CrB4O6N (No. 176)
functional: Boltzmann equation in r2SCAN+U
remark: without scattering by spins
lattice thermal conductivity anisotropy κ_max/κ_min at 300 K (r2SCAN+U, BTE): 1.07
minimum over directions of the lattice thermal conductivity κl at 300 K from Boltzmann transport using r2SCAN with a Hubbard U correction: 21.66 W/(m K)
directionally averaged κL at 300 K (BTE, r2SCAN+U): 22.72 W/(m K)
average κ_lat (r2SCAN+U, 300 K, grain size 20 nm): 7.6 W/(m K)

CuTi2O5 (No. 15)
functional: Boltzmann equation in r2SCAN+U
remark: without scattering by spins
lattice thermal conductivity anisotropy κ_max/κ_min at 300 K (r2SCAN+U, BTE): 1.41
minimum over directions of the lattice thermal conductivity κl at 300 K from Boltzmann transport using r2SCAN with a Hubbard U correction: 4.77 W/(m K)
r2SCAN+U direction-averaged lattice thermal conductivity κL at 300 K: 5.45 W/(m K)

YCrTeO6 (No. 163)
functional: Boltzmann equation in r2SCAN+U
remark: without scattering by spins
lattice thermal conductivity anisotropy κ_max/κ_min at 300 K (r2SCAN+U, BTE): 1.48
smallest principal value of the r2SCAN+U lattice thermal conductivity tensor at 300 K: 9.50 W/(m K)
directionally averaged κL at 300 K (BTE, r2SCAN+U): 12.60 W/(m K)

GaMoO4 (I41md)
functional: Boltzmann equation in r2SCAN+U
remark: without scattering by spins
lattice thermal conductivity anisotropy κ_max/κ_min at 300 K (r2SCAN+U, BTE): 1.02
minimum over directions of the lattice thermal conductivity κl at 300 K from Boltzmann transport using r2SCAN with a Hubbard U correction: 12.10 W/(m K)
r2SCAN+U direction-averaged lattice thermal conductivity κL at 300 K: 12.16 W/(m K)

TaVO4 (No. 109)
functional: Boltzmann equation in r2SCAN+U
remark: without scattering by spins
lattice thermal conductivity anisotropy κ_max/κ_min at 300 K (r2SCAN+U, BTE): 1.05
minimum over directions of the lattice thermal conductivity κl at 300 K from Boltzmann transport using r2SCAN with a Hubbard U correction: 10.98 W/(m K)
r2SCAN+U direction-averaged lattice thermal conductivity κL at 300 K: 11.3 W/(m K)

NiV3O8 (No. 1)
functional: Boltzmann equation in r2SCAN+U
remark: without scattering by spins
lattice thermal conductivity anisotropy κ_max/κ_min at 300 K (r2SCAN+U, BTE): 1.29
minimum over directions of the lattice thermal conductivity κl at 300 K from Boltzmann transport using r2SCAN with a Hubbard U correction: 4.26 W/(m K)
r2SCAN+U direction-averaged lattice thermal conductivity κL at 300 K: 4.80 W/(m K)

MoO(PO4) (No. 9)
functional: Boltzmann equation in r2SCAN+U
remark: without scattering by spins
lattice thermal conductivity anisotropy κ_max/κ_min at 300 K (r2SCAN+U, BTE): 2.21
minimum over directions of the lattice thermal conductivity κl at 300 K from Boltzmann transport using r2SCAN with a Hubbard U correction: 3.30 W/(m K)
r2SCAN+U direction-averaged lattice thermal conductivity κL at 300 K: 5.11 W/(m K)

Sr6YFe(BO3)6 (R-3)
functional: Boltzmann equation in r2SCAN+U
remark: without scattering by spins
lattice thermal conductivity anisotropy κ_max/κ_min at 300 K (r2SCAN+U, BTE): 1.14
smallest principal value of the r2SCAN+U lattice thermal conductivity tensor at 300 K: 1.90 W/(m K)
directionally averaged κL at 300 K (BTE, r2SCAN+U): 1.94 W/(m K)

LiFe2GaRh2O8 (No. 19)
functional: Boltzmann equation in r2SCAN+U
remark: without scattering by spins
lattice thermal conductivity anisotropy κ_max/κ_min at 300 K (r2SCAN+U, BTE): 1.10
minimum over directions of the lattice thermal conductivity κl at 300 K from Boltzmann transport using r2SCAN with a Hubbard U correction: 17.87 W/(m K)
directionally averaged κL at 300 K (BTE, r2SCAN+U): 18.56 W/(m K)
average κ_lat (r2SCAN+U, 300 K, grain size 50 nm): 4.7 W/(m K)

CaCuPt2O6 (No. 12)
functional: Boltzmann equation in r2SCAN+U
remark: without scattering by spins
lattice thermal conductivity anisotropy κ_max/κ_min at 300 K (r2SCAN+U, BTE): 3.27
minimum over directions of the lattice thermal conductivity κl at 300 K from Boltzmann transport using r2SCAN with a Hubbard U correction: 5.21 W/(m K)
r2SCAN+U direction-averaged lattice thermal conductivity κL at 300 K: 12.8 W/(m K)

MnSeO3 (Pnma)
functional: Boltzmann equation in r2SCAN+U
remark: without scattering by spins
lattice thermal conductivity anisotropy κ_max/κ_min at 300 K (r2SCAN+U, BTE): 1.06
minimum over directions of the lattice thermal conductivity κl at 300 K from Boltzmann transport using r2SCAN with a Hubbard U correction: 3.46 W/(m K)
directionally averaged κL at 300 K (BTE, r2SCAN+U): 3.57 W/(m K)
average κ_lat (r2SCAN+U, 300 K, grain size 20 nm): 2.2 W/(m K)

Ca2AgNi2V2O8(AsO4) (No. 142)
functional: Boltzmann equation in r2SCAN+U
remark: without scattering by spins
lattice thermal conductivity anisotropy κ_max/κ_min at 300 K (r2SCAN+U, BTE): 1.03
minimum over directions of the lattice thermal conductivity κl at 300 K from Boltzmann transport using r2SCAN with a Hubbard U correction: 2.88 W/(m K)
directionally averaged κL at 300 K (BTE, r2SCAN+U): 2.90 W/(m K)